DFT results

rhombohedral Sc<sub>2</sub>CaSnO<sub>6</sub> in R3
functional: r2SCAN meta-GGA
remark: without LO-TO splitting
highest zone-center phonon: 659 cm-1

Ba2Ag in I4/mmm
functional: BLYP
remark: doubtful: it relaxed to a cell whose proportions differ from the given one's by over 8%
bulk modulus: 22 GPa

tetragonal ordered Mg<sub>0.5</sub>Zn<sub>0.5</sub>PbSe<sub>2</sub> in P-42m
functional: GLLB-SC
electron effective mass: 0.31 m_e

triclinic AgAuBr<sub>2</sub>Cl<sub>2</sub> in P-1
functional: HSE06+D3(BJ)
formation energy: -0.44 eV/atom

Cd5NiO6 in C2/m
functional: DFT (PBEsol)
density of states within about 0.4 eV of the Fermi level: 0.404 states/eV per atom
spin polarisation near the Fermi level: -26.12 %
shear modulus (Hill average): 48.66 GPa
Young's modulus (Hill average): 131.8 GPa
largest spin moment on one atom: 1.512 μB
Poisson's ratio (Hill average): 0.354

tetragonal Lu<sub>2</sub>SiSe in P4/mmm
functional: PET-OMat-S (machine-learned potential)
elastic constant C44: 34.71 GPa
Poisson's ratio (Hill average): 0.289
longitudinal speed of sound in a polycrystal: 3.882 km/s
transverse speed of sound in a polycrystal: 2.114 km/s
elastic Debye temperature: 247.3 K

tetragonal ordered Ga<sub>0.8</sub>Al<sub>0.2</sub>N in I-4m2, on the lattice of In4AlN5
functional: r2SCAN meta-GGA
mean distance to the nearest neighbour: 2.101 Å
mean distance from the Ga site to its 4 nearest neighbours: 2.120 Å

orthorhombic ordered CsBr<sub>0.75</sub>I<sub>0.25</sub> in Cmmm
functional: PET-MAD-S 1.6 (machine-learned potential)
formation energy: -2.07 eV/atom

Sn5Si in P-62m
functional: AM05
formation energy: 0.15 eV/atom

MgThBr6 in P-31m
functional: HSE06+D3(BJ)
electron effective mass: 1.10 m_e

tetragonal HfNbSi<sub>2</sub>As<sub>2</sub> in P4mm
functional: PET-OMat-S (machine-learned potential)
elastic constant C44: 66.88 GPa
Poisson's ratio (Hill average): 0.249
longitudinal speed of sound in a polycrystal: 5.534 km/s
transverse speed of sound in a polycrystal: 3.198 km/s
elastic Debye temperature: 409.8 K

orthorhombic InAl<sub>2</sub>N<sub>3</sub> in Imm2
functional: r2SCAN meta-GGA
lattice constant a: 3.211 Å
lattice constant b: 9.716 Å
lattice constant c: 4.579 Å
density: 4.901 g/cm³
mean distance to the nearest neighbour: 1.927 Å
shortest distance from In to its first shell of neighbours: 2.137 Å

monoclinic VIr in P2<sub>1</sub>/m
functional: HSE06 hybrid DFT
density of states within about 0.2 eV of the Fermi level: 0.676 states/eV per atom
mean Fermi velocity: 4.379 10⁵ m/s

cubic LiScC in F-43m
functional: PET-OMAD-S+D3(BJ) (machine-learned potential)
volume: 11.9 Å³/atom

tetragonal Ti<sub>2</sub>CuAs<sub>4</sub> in P-4m2
functional: LAK
density of states within about 0.2 eV of the Fermi level: 0.311 states/eV per atom

monoclinic ordered AuAlS<sub>0.5</sub>Se<sub>1.5</sub> in C2
functional: r2SCAN meta-GGA
shortest distance from Se to its first shell of neighbours: 2.351 Å
longest distance from Se to its first shell of neighbours: 2.449 Å